- tetragonal actinium scandium antimonide AcScSb [I4/mmm], element: F: r2SCAN+rVV10 calculated electronic band gap with the voids filled by F atoms 0.00 eV
- orthorhombic actinium germanide AcGe [Cmcm], element: F: DFT (r2SCAN) calculated electronic band gap with the voids filled by F atoms 0.00 eV